r2SCAN+rVV10 gives the reaction N-H* + Al(OMe)3 → N-Al(OMe)2* + MeOH (first ligand exchange) on β-Si<sub>3</sub>N<sub>4</sub>(0001) surface with 6.0 NH<sub>2</sub>/nm² and 6.0 NH/nm² (1.50 nm² cell) a highest occupied level of the slab (before the step, relative to vacuum) of -4.24 eV, a lowest unoccupied level of the slab (before the step, relative to vacuum) of -0.54 eV, a highest occupied level of the slab (after the step, with any gaseous product gone, relative to vacuum) of -4.49 eV and a lowest unoccupied level of the slab (after the step, with any gaseous product gone, relative to vacuum) of -0.80 eV.

r2SCAN+rVV10 gives the reaction O-ZrI3* + H2O → O-ZrI2(OH)* + HI (co-reactant's ligand exchange; following O-H* + ZrI4 → O-ZrI3* + HI; the grafted Zr is bonded to one O and one OH of the surface) on α-cristobalite SiO2(101) with 4.9 single silanols per nm² (1.63 nm² cell) a highest occupied level of the slab (after the step, with any gaseous product gone, relative to vacuum) of -6.87 eV, a lowest unoccupied level of the slab (after the step, with any gaseous product gone, relative to vacuum) of -3.46 eV and a change in the cell's outward dipole (after the step, with any gaseous product gone, from the surface before the step) of 0.19 e Å.

r2SCAN+rVV10 predicts that the etch step (*C)3Si• + BCl3(g) → (*C)3SiCl + BCl2(g) (the dangling bond taking Cl from BCl3) on SiC (4H polytype, (0001) surface, each top Si singly H-terminated) (0.98 nm² cell) (remark: on the hexagonally stacked one of this polytype's two terraces) has a highest occupied level of the slab (before the step, relative to vacuum) of -5.37 eV, a lowest unoccupied level of the slab (before the step, relative to vacuum) of -3.63 eV and a change in the cell's outward dipole (at the transition state, from the surface before the step) of -0.33 e Å.

r2SCAN+rVV10 gives the etch step (*Ge)2(*GeH)Ge(OH) + HBr(g) → (*Ge)2(*GeH)GeBr + H2O(g) (HBr replacing OH) on slab of Ge(100)-(2×1) with one OH and one H bonded to every dimer, OH lining one side of the row and H the other (at the Ge that starts bonded to O at 1.80, Ge at 2.44, Ge at 2.45 and Ge at 2.52 Å, whose 1.80 Å bond breaks, 1.28 nm² cell) (remark: its k-points omit Γ, so the gap may be too wide) a highest occupied level of the slab (before the step, relative to vacuum) of -5.08 eV, a lowest unoccupied level of the slab (before the step, relative to vacuum) of -3.68 eV, a highest occupied level of the slab (after the step, with any gaseous product gone, relative to vacuum) of -5.35 eV and a lowest unoccupied level of the slab (after the step, with any gaseous product gone, relative to vacuum) of -3.96 eV.

r2SCAN+rVV10 predicts that the etch step *OH + *OH → *O + H2O(g) (H2O forming from OH and a neighbouring OH; once the site has reacted with 2 HCl) on bare β-Ga2O3(010) (1.37 nm² cell) (remark: the surface is metastable, as it has a lower form) has a highest occupied level of the slab (after the step, with any gaseous product gone, relative to vacuum) of -6.39 eV, a lowest unoccupied level of the slab (after the step, with any gaseous product gone, relative to vacuum) of -4.53 eV and a change in the cell's outward dipole (after the step, with any gaseous product gone, from the surface before the step) of -0.13 e Å.

r2SCAN+rVV10 predicts that the etch step F2(g) → F (on a further Si) + F (on the site's own Si), with the surface's Si-Si (the named bond) parted (the first reaction of F2 near the Si-Si back bond of (*O)(*Si)(*SiF)SiF; O inserted in one of its back bonds) on F/Si(100)-(2×1) with F-Si-Si-F dimers (1.18 nm² cell) (remark: its k-points omit Γ, so the gap may be too wide) has a highest occupied level of the slab (before the step, relative to vacuum) of -6.86 eV and a lowest unoccupied level of the slab (before the step, relative to vacuum) of -5.20 eV.

r2SCAN+rVV10 gives the etch step F2(g) → F (on a further Ge and a further Ge) + F (on the site's own Ge), with the surface's Ge-Ge parted (the first reaction of F2 near the Ge-Si back bond of (*Ge)(*Si)GeF2; once the site has reacted with 1 F2) on Si<sub>0.5</sub>Ge<sub>0.5</sub>(100)-2×1 with one F saturating the dangling bond of each dimer atom (at a site with one Ge that starts bonded to F at 1.72, F at 1.78, Si at 2.40 and Ge at 2.43 Å, 1.22 nm² cell) (remark: its k-points omit Γ, so the gap may be too wide; one random arrangement of the alloy) a highest occupied level of the slab (before the step, relative to vacuum) of -7.05 eV and a lowest unoccupied level of the slab (before the step, relative to vacuum) of -5.56 eV.

r2SCAN+rVV10 predicts that the reaction O-H* + O-Al(acac)2* → (O)2Al(acac)* + Hacac (later ligand exchange; following O-H* + Al(acac)3 → O-Al(acac)2* + Hacac; the grafted Al is bonded to one O and two OH of the surface) on hydroxylated Al<sub>2</sub>O<sub>3</sub>(0001) of the α phase, with 15.3 bridging OH groups per nm² (1.37 nm² cell) has a highest occupied level of the slab (before the step, relative to vacuum) of -5.13 eV, a lowest unoccupied level of the slab (before the step, relative to vacuum) of -1.91 eV, a change in the cell's outward dipole (at the transition state, from the surface before the step) of 0.18 e Å and a Hirshfeld charge of the reacting H atom (at the transition state) of 0.13 e.

r2SCAN+rVV10 gives a neutral Mg atom on Al's site in adsorbate-free AlN(11-20) (1.07 nm² cell) (remark: its k-points omit Γ, so the gap may be too wide) a highest occupied level of the slab (with Mg in the fourth atomic layer, relative to vacuum) of -5.71 eV and a lowest unoccupied level of the slab (with Mg in the fourth atomic layer, relative to vacuum) of -5.60 eV.

r2SCAN+rVV10 predicts that the reaction AlCl3(g) + NH2* → NH(AlCl2)* + HCl(g) (exchange with a surface group; the two bonds swap partners) at a surface Al atom on (10-10) face of AlN, otherwise bare (a neighbouring N bears H, 1.23 nm² cell) (remark: its k-points omit Γ, so the gap may be too wide) has a highest occupied level of the slab (before the step, relative to vacuum) of -5.49 eV, a lowest unoccupied level of the slab (before the step, relative to vacuum) of -2.35 eV, a highest occupied level of the slab (after the step, with any gaseous product gone, relative to vacuum) of -5.88 eV and a lowest unoccupied level of the slab (after the step, with any gaseous product gone, relative to vacuum) of -2.60 eV.

r2SCAN+rVV10 predicts that the reaction C2H5* + H* → C2H6(g) (recombinative desorption) at the two atoms of one dimer (Ga-C2H5 and P-H) on otherwise clean GaP(001)-2×4, mixed-dimer model (2.36 nm² cell) (remark: its k-points omit Γ, so the gap may be too wide; the surface rearranged as it relaxed) has a highest occupied level of the slab (before the step, relative to vacuum) of -4.79 eV, a lowest unoccupied level of the slab (before the step, relative to vacuum) of -3.33 eV and a highest occupied level of the slab (after the step, with any gaseous product gone, relative to vacuum) of -4.89 eV.

r2SCAN+rVV10 gives the etch step SOCl2(g) → Cl (on 2 In) + SOCl (on 1 In and 1 O), with the surface's In-O parted (SOCl2 breaking its S-Cl bond) on bare (111) surface of cubic bixbyite In<sub>2</sub>O<sub>3</sub> (1.78 nm² cell) a highest occupied level of the slab (before the step, relative to vacuum) of -6.52 eV, a lowest unoccupied level of the slab (before the step, relative to vacuum) of -5.13 eV and a change in the cell's outward dipole (at the transition state, from the surface before the step) of -0.39 e Å.

r2SCAN+rVV10 predicts that the reaction O-H* + GaCl3 → O-GaCl2* + HCl (first ligand exchange) on hydroxylated m-HfO<sub>2</sub>(-111) slab carrying 2.3 terminal OH and 2.3 bridging OH groups per square nanometre (1.31 nm² cell) has a highest occupied level of the slab (before the step, relative to vacuum) of -7.02 eV, a lowest unoccupied level of the slab (before the step, relative to vacuum) of -2.18 eV, a highest occupied level of the slab (after the step, with any gaseous product gone, relative to vacuum) of -7.40 eV and a lowest unoccupied level of the slab (after the step, with any gaseous product gone, relative to vacuum) of -2.58 eV.

r2SCAN+rVV10 predicts that the etch step *Ga + *NH + HF(g) + HF(g) → *Ga-F + *NH-H + HF(g) (HF splitting its H-F bond over Ga and NH, with a second HF as the proton's relay) on (10-10) face of GaN with one F adsorbed on each topmost Ga site and one H on each topmost N site (0.99 nm² cell) has a highest occupied level of the slab (before the step, relative to vacuum) of -8.09 eV and a lowest unoccupied level of the slab (before the step, relative to vacuum) of -5.20 eV.

r2SCAN+rVV10 predicts that the etch step *LaF + HF(g) → *LaF-F + H (on 1 O) (HF splitting its H-F bond; once the site has reacted with 1 HF) on bare hexagonal La2O3(0001) (1.20 nm² cell) has a highest occupied level of the slab (before the step, relative to vacuum) of -5.61 eV, a lowest unoccupied level of the slab (before the step, relative to vacuum) of -1.33 eV and a change in the cell's outward dipole (with the products adsorbed, from the surface before the step) of -0.33 e Å.

r2SCAN+rVV10 predicts that the etch step (*N)(*O)2SiF + HF(g) + HF(g) → (*O)2SiF2 + *NH + HF(g) (HF breaking the Si-N back bond, with a second HF as the proton's relay) on amorphous Si2N2O with 1.7 NH2, 3.4 OH and 3.4 NH per nm² (at the Si that starts bonded to F at 1.59, O at 1.62, O at 1.62 and N at 1.70 Å, whose 1.70 Å bond breaks, 1.18 nm² cell) (remark: one patch of a glass that a learned potential made; one site of one small amorphous model; the surface is metastable, as it has a lower form) has a highest occupied level of the slab (before the step, relative to vacuum) of -6.01 eV and a lowest unoccupied level of the slab (before the step, relative to vacuum) of -1.52 eV.

r2SCAN+rVV10 predicts that the etch step (*AsCl)(*Cl)GaCl2 → the surface without it + GaCl3(g) (GaCl3 leaving; once the site has reacted with 3 Cl2) on bare (110)-oriented GaAs substrate (1.35 nm² cell) (remark: its k-points omit Γ, so the gap may be too wide) has a highest occupied level of the slab (before the step, relative to vacuum) of -6.29 eV, a lowest unoccupied level of the slab (before the step, relative to vacuum) of -4.58 eV, a highest occupied level of the slab (after the step, with any gaseous product gone, relative to vacuum) of -5.83 eV and a lowest unoccupied level of the slab (after the step, with any gaseous product gone, relative to vacuum) of -4.10 eV.

r2SCAN+rVV10 gives the reaction OH* + NH3 → NH2* + H2O (surface group's replacement) on InGaZnO<sub>4</sub> (amorphous, OH coverage 6.9 nm⁻²) (1.16 nm² cell) (remark: one patch of a glass that a learned potential made) a highest occupied level of the slab (before the step, relative to vacuum) of -5.86 eV, a lowest unoccupied level of the slab (before the step, relative to vacuum) of -3.99 eV, a highest occupied level of the slab (after the step, with any gaseous product gone, relative to vacuum) of -5.57 eV and a lowest unoccupied level of the slab (after the step, with any gaseous product gone, relative to vacuum) of -3.70 eV.

r2SCAN+rVV10 predicts that the fivefold site of CrF<sub>3</sub>(01-12) (1.27 nm² cell) has a highest occupied level of the slab (relative to vacuum) of -7.92 eV and a lowest unoccupied level of the slab (relative to vacuum) of -6.41 eV.